Simulation summary

dissociation of SiCl3N(C(CH3)(NCH3))(CH3)* into Me-amd* and SiCl3* on the Si-terminated (011) surface of MnP-type RhSi (axes b < a < c), Me-amd: N,N'-dimethylacetamidinate / RPBE//rev-vdW-DF2 (remark: a lower path, on which other bonds change too, may exist; only an estimate, as no saddle converged) / E_TS − E(gas-phase reactant) 1.93 eV